{"formula": "scission of surface-bound Sc(C₂H₅)I₂ into surface-bound ScI₂ and C₂H₅ on the Al/Sc termination of Al₃Sc(111)", "xc": "RPBE//rev-vdW-DF2", "reaction barrier measured from the adsorbed reactant [eV]": 0.60}
{"formula": "reaction Rh(EtCp)(chd)* → Rh(cyclo[CH2CHCHCHCHCH])(EtCp)* + H* on Rh(211)", "case": "chd: 1,3-cyclohexadiene", "xc": "r²SCAN+rVV10//rev-vdW-DF2", "remark": "the same calculation in rev-vdW-DF2 missed its lab check; the slab's lower magnetic state isn't used; further bonds break past the saddle", "reaction barrier measured from the adsorbed reactant [eV]": 0.56, "apparent activation energy relative to the gas-phase reactant [eV]": -3.68}
{"formula": "W(C₂H₅)F₂* → W(C₂H₅)F* + F* on W(110)", "xc": "rev-vdW-DF2", "remark": "this method missed its lab check", "reaction barrier measured from the adsorbed reactant [eV]": 0.34}
{"formula": "the reaction MoO2Br2* → MoOBr2* + O* on Mo(110) precovered with 14.3 Zn per nm²", "case": "1.12 nm² cell", "xc": "rev-vdW-DF2", "remark": "this method missed its lab check on clean surfaces' barriers; DFT didn't follow the whole path", "reaction barrier measured from the adsorbed reactant [eV]": 1.18, "apparent activation energy relative to the gas-phase reactant [eV]": -0.14, "ΔETS relative to the clean surface (gas-phase reference for both) [eV]": 4.94}
{"formula": "the reaction AlCpI* → AlI* + (Cp)* on Al-terminated Al3Ti(110)", "xc": "RPBE//rev-vdW-DF2", "reaction barrier measured from the adsorbed reactant [eV]": 0.57}
{"formula": "CH₃CH₂CH₂C* → CH₃CH₂CHC* + H* on Ru(101̄5)", "xc": "optB88-vdW//rev-vdW-DF2", "remark": "the same calculation in rev-vdW-DF2 missed its lab check", "reaction barrier measured from the adsorbed reactant [eV]": 0.50}
{"formula": "reaction W(N(CH3)2)2* → W(N(CH3)2)* + N(CH3)2* on Si-terminated tetragonal WSi2(112)", "xc": "rev-vdW-DF2", "remark": "this method missed its lab check", "reaction barrier measured from the adsorbed reactant [eV]": 0.41}
{"formula": "reaction SiCl2* → SiCl* + Cl* on Ni/Si-terminated NiSi(111) precovered with 3.5 Cl per nm²", "case": "in-plane cell area 1.16 nm²", "xc": "RPBE//rev-vdW-DF2", "remark": "the saddle has no imaginary mode on a rigid slab; the surface itself rearranges; the layer rearranges into a higher form than its reference, and a lower one may exist", "reaction barrier measured from the adsorbed reactant [eV]": 0.46, "reverse barrier height, Eb,rev, from products at infinite separation on the surface [eV]": 1.04, "ΔETS relative to the clean surface (gas-phase reference for both) [eV]": 0.80}
{"formula": "CH₃F(a) → CH₃(a) + F(a) on the Al-terminated (100) face of RuAl", "xc": "r²SCAN+rVV10//rev-vdW-DF2", "remark": "the same calculation in rev-vdW-DF2 missed its lab check; a structure isn't fully relaxed", "reaction barrier measured from the adsorbed reactant [eV]": 0.40, "apparent activation energy relative to the gas-phase reactant [eV]": 0.03}
{"formula": "the reaction Ti(C2H5)(CH3)Cl2* → Ti(C2H4)(CH3)Cl2* + H* on Al-terminated γ-TiAl(110)", "xc": "r²SCAN+rVV10//rev-vdW-DF2", "remark": "the same calculation in rev-vdW-DF2 missed its lab check; the slab's lower magnetic state isn't used; further bonds break past the saddle", "reaction barrier measured from the adsorbed reactant [eV]": 1.01}
{"formula": "surface reaction Rh(CH₂CHCH₂)_ads → Rh(CH₂CHCH)_ads + H_ads on RhAl(110), Al/Rh termination", "xc": "r²SCAN+rVV10//rev-vdW-DF2", "remark": "the same calculation in rev-vdW-DF2 missed its lab check", "reaction barrier measured from the adsorbed reactant [eV]": 0.67}
{"formula": "reaction cyclo[CH(SiCl3)CHCHCHCH]* → cyclo[CH(SiCl2)CHCHCHCH]* + Cl* on Si-terminated C49-TiSi2(021) (axes a < c < b)", "xc": "RPBE//rev-vdW-DF2", "remark": "DFT didn't follow the whole path; the reactant is unbound in this method, so this means little", "reaction barrier measured from the adsorbed reactant [eV]": 1.30}